DFT results

| compound | symmetry | functional | remark | bulk modulus divided by modulus of rigidity | longitudinal sound velocity vL [km/s] | shear wave velocity [km/s] | average elastic wave velocity vm [km/s] | Debye temperature θD [K] | κL,min [W/mK] |
|---|---|---|---|---|---|---|---|---|---|
| Li₂B₂Se₅ | C2/c, no. 15 | DFT-r2SCAN | - | 1.43 | 4.56 | 2.74 | 3.03 | 341 | 0.80 |
| Zr2O | P312 | DFT-r2SCAN | metallic, and in good metals electrons carry most of the heat | 1.96 | 6.34 | 3.49 | 3.89 | 459 | 1.2 |
| Co₃GeSi₂ | P6/mmm, no. 191 | DFT-r2SCAN | metallic, and in good metals electrons carry most of the heat | 1.58 | 7.37 | 4.32 | 4.79 | 613 | 1.6 |
| Sc₆Si₂SeS₃ | C2/m, no. 12 | DFT-r2SCAN | metallic, and in good metals electrons carry most of the heat | 1.48 | 6.87 | 4.09 | 4.53 | 504 | 1.2 |
| intermetallic Ti₃Ir₂Cu | Cmmm, no. 65 | DFT-r2SCAN | metallic, and in good metals electrons carry most of the heat | 2.82 | 5.26 | 2.58 | 2.90 | 353 | 0.97 |
| LaNiZnGe₂ (lanthanum nickel zinc germanide) | P4/nmm, no. 129 | DFT-r2SCAN | metallic, and in good metals electrons carry most of the heat | 1.78 | 4.84 | 2.74 | 3.05 | 345 | 0.83 |
| MgCd₃O₄ (magnesium cadmium oxide) | Pmmm, no. 47 | DFT-r2SCAN | - | 2.40 | 5.71 | 2.95 | 3.30 | 427 | 1.2 |
| FePS | P21/c | DFT-r2SCAN | - | 1.13 | 8.56 | 5.45 | 6.00 | 759 | 2.0 |
| NZP-type RbZr₂(PO₄)₃ | - | DFT-r2SCAN | - | 2.44 | 7.46 | 3.84 | 4.30 | 520 | 1.4 |
| La4PS3 | Pm-3m | r²SCAN+rVV10 | metallic, and in good metals electrons carry most of the heat | 1.81 | 5.20 | 2.93 | 3.26 | 329 | 0.70 |
| ScTi2Al3 | Imma | DFT-r2SCAN | metallic, and in good metals electrons carry most of the heat | 1.48 | 7.35 | 4.38 | 4.85 | 560 | 1.3 |
| BaCeS₃ (barium cerium sulfide) | Pnma, no. 62 | r²SCAN+rVV10 | - | 2.55 | 4.55 | 2.31 | 2.58 | 253 | 0.55 |
| Cs4ZnO3 | P21/c | r²SCAN+rVV10 | - | 2.82 | 2.83 | 1.39 | 1.56 | 158 | 0.36 |
| Tm₂(C₂O₄)₃·6H₂O | P1̄, no. 2 | r²SCAN+rVV10 | - | 2.26 | 4.35 | 2.29 | 2.56 | 362 | 1.1 |
| intermetallic YAgZnGa₂ | I4̄m2, no. 119 | DFT-r2SCAN | metallic, and in good metals electrons carry most of the heat | 2.12 | 4.52 | 2.43 | 2.71 | 304 | 0.74 |
| Sc₂Cr₄Si₃C₃ | C2/c, no. 15 | DFT-r2SCAN | metallic, and in good metals electrons carry most of the heat | 1.28 | 7.69 | 4.76 | 5.24 | 685 | 1.8 |